First-principles data

(100)-oriented AuAl surface (space group No. 11), 12.8 Å slab by DFT-PBE => surface formation energy 1.10 J/m2
Ca$_3$GeO (space group No. 74), neutral O-site vacancy, 30-atom supercell, referenced to the pure elements by r2SCAN+D3(BJ)-ATM (remark: doubtful: it includes the strain energy of another functional's geometry) => formation energy E$_f$ 7.37 eV
MgZnGe2O6 (space group R3) by DFT-PBEsol => heat of formation -1.98 eV per atom
In3GaSe2S2 (space group P3m1) by PBE+D3(BJ) => calculated electronic band gap 0.46 eV
(100)-oriented ordered Sn$_{0.5}$Si$_{0.5}$O$_2$ surface (space group No. 113), 6.8 Å slab by DFT-PBE => nearest-neighbor distance averaged over all atoms 1.756 Å, slab thickness d between the centres of the outermost atoms 6.549 Å, minimum atomic pair distance r$_{min}$ 1.652 Å
FeSi-type ruthenium monosilicide (space group No. 198) by DFT-PBE => a-axis lattice constant 4.736 Å, theoretical density 8.076 g cm⁻³, nearest-neighbor distance averaged over all atoms 2.392 Å, minimum atomic pair distance r$_{min}$ 2.392 Å; vs observed: a = 4.703 Å (FeSi type), density 8.25 g/cm³ (FeSi type)
cinnabar-type HgSe (space group P3121) by DFT-PBE => calculated largest energy gap near the Fermi level 0.587 eV, calculated energy separation between the highest filled and lowest empty states 0.587 eV; vs observed: HgSe (F-43m): band gap 0.0 eV (zero-gap material)
ordered ZrSi$_{1.25}$Ge$_{0.75}$ (space group No. 8) by MACE-MPA-0 (machine-learned potential) => transverse sound velocity v$_t$ of the polycrystalline aggregate 4.202 km s⁻¹, elastic-constant Debye temperature T$_D$ 534.5 K
(001)-oriented B20 manganese monosilicide surface, 4.5 Å slab by DFT-PBE => magnetic moment 1.11 μB per atom
delta-molybdenum mononitride (space group No. 186), O dopant on a N site (site 2 of 2), 1-in-16 replacement by DFT-PBE => near-Fermi-level density of states (DOS, window half-width ≈ 0.4 eV) 0.386 states/eV per atom
ordered W$_{0.75}$Mo$_{0.25}$B$_2$ (space group No. 156) by DFT-PBE => near-Fermi-level density of states (DOS, window half-width ≈ 0.4 eV) 0.283 states/eV per atom
C15 ZrMo$_2$, neutral antisite Mo on the Zr sublattice, 24-atom host supercell by DFT-r2SCAN => near-Fermi-level density of states (DOS, window half-width ≈ 0.4 eV) 0.618 states/eV per atom